Calculated properties

formula  space group  case  functional  remark  energy of formation [eV]
Sr4Hf3TiO12  P-1, no. 2  neutral strontium vacancy (V(Sr)) (8-fold site), vs. pure elements, 40 atoms/cell  MACE-MPA-0 (machine-learned potential)  -  7.4
Sc3ZrO  Cm, no. 8  neutral oxygen vacancy (V(O)) (next to 6 Sc), vs. pure elements, 30 atoms/cell  DFT (PBEsol)  -  6.0
Ti2Te  I4/mmm, no. 139  neutral interstitial hydrogen atom (H(i)), Ti-rich environment, 27 atoms per supercell  HSE06 hybrid DFT  doubtful: it includes the strain energy of another functional's geometry  -0.2
LaIrAl  Pnma, no. 62  neutral antisite aluminum on the lanthanum sublattice (Al(La)), vs. pure elements, 24 atoms/cell  DFT (PBEsol)  -  1.1
carbon (C)  P6/mmm, no. 191  neutral interstitial hydrogen atom (H(i)), vs. pure elements, 72 atoms/cell  HSE06 hybrid DFT  doubtful: it includes the strain energy of another functional's geometry  2.9
Sc3Ag4Ge2  P31m  neutral Ag-on-Sc antisite, 27-atom cell, from the pure elements  r2SCAN meta-GGA  -  2.5
CsLiCu2Br4  I222, no. 23  neutral cesium self-interstitial (Cs(i)), vs. pure elements, 32 atoms/cell  SevenNet-l3i5+D3(BJ) (machine-learned potential)  -  -2.0
Hf3CrCo8  R3m  neutral Cr-on-Co antisite (site 4 of 4), 36-atom cell, from the pure elements  r2SCAN meta-GGA  -  0.9
HfTiW14  Cmmm, no. 65  neutral tungsten vacancy (V(W)) (site 2 of 6), vs. pure elements, 32 atoms/cell  SevenNet-0 (machine-learned potential)  -  2.8
ferroelectric α-K2ZnBr4  P21  neutral K vacancy (site 2 of 2), 28-atom cell, from the pure elements  WC  doubtful: it includes the strain energy of another functional's geometry  4.9
In8P4As3Sb  P3m1, no. 156  neutral phosphorus vacancy (V(P)) (site 3 of 4), vs. pure elements, 48 atoms/cell  r2SCAN meta-GGA  -  2.7
TiCuAl6  P4/mmm, no. 123  neutral interstitial boron atom (B(i)), vs. pure elements, 32 atoms/cell  DFT (PBEsol)  -  0.7